Computed values

Calculations on (cyclopentadienyl)tris(dimethylamido)zirconium adsorbed on a full inhibitor layer of butanethiol (bound by BuSH + OH* → C4H9S* + H2O; 3.3 per nm²) on amorphous HfO2 with 6.7 OH per nm² (1.19 nm² cell, gas at 10 Pa) with transition-state theory on rev-vdW-DF2//r²SCAN+rVV10 (remark: not checked against measurements; one patch of a glass that a learned potential made; with estimated vibrations) yield a base-10 logarithm of the equilibrium fractional coverage of the intact adsorbate at 250 °C, without reactions of -9.4. With r²SCAN+rVV10, we obtain for tricarbonyl(cycloheptatriene)molybdenum adsorbed on a full inhibitor layer of butanal (bound by butanal → C4H7O* + ½ H2; 4.0 per nm²), less one molecule per cell, on bare W(110) surface (slab cell with a surface area of 1.48 nm²) (remark: the adsorbed molecule has taken so much charge that it has all but reacted; the inhibitors move aside, over an unknown barrier) a closest Mo···W contact, Mo of the molecule to W of the surface of 2.79 Å, a closest O···W contact, O of the molecule to W of the surface of 2.03 Å, a closest C···W contact, C of the molecule to W of the surface of 2.15 Å, a z(Mo, precursor) − z(top heavy atom, undisturbed layer) of -2.1 Å and a net Bader charge of the adsorbed molecule of -3.04 e. With HSE06-D3(BJ)//r²SCAN+rVV10, we obtain for dicarbonyl(cyclopentadienyl)cobalt adsorbed on a full inhibitor layer of bis(dimethylamino)dimethylsilane (bound by SiMe2(NMe2)2 + H* → SiC4H12N* + C2H7N; 2.1 per nm²), less one molecule per cell, on amorphous SiO₂ surface with an OH density of 4.1 nm⁻² (slab cell with a surface area of 1.45 nm²) (remark: not checked against measurements; one patch of a glass that a learned potential made; the reference layer relaxed to a lower form; the slab has a lower form) an adsorption energy of the intact molecule, negative when bound of -0.69 eV. With transition-state theory on r²SCAN+rVV10, we obtain for the reaction [C6H6N]* + SiH(NMe2)3 → NMe2* + [C6H6N]SiH(NMe2)2 (SiH(NMe2)3 = tris(dimethylamino)silane) at a full inhibitor layer of aniline (bound by aniline → C6H6N* + ½ H2; 5.4 per nm²), less one molecule per cell, on bare Cu(111) (1.48 nm² cell, gas at 10 Pa) (remark: not checked against measurements; a lower path may exist; a surface atom is drawn up, over an unknown barrier; an inhibitor lifts off the surface, over an unknown barrier; from a constrained structure, not a true saddle; with estimated vibrations) an Arrhenius activation energy of the reaction from the adsorbed state at 250 °C of 4.42 eV, a log10 of the pre-exponential factor for the reaction from the adsorbed state in s⁻¹ at 250 °C of 12.1, a log k (base 10, k in s⁻¹) for the surface reaction from the adsorbed state at 250 °C of -30.5 and a log10 of the probability of reaction per gas-surface collision at 250 °C of -44.6.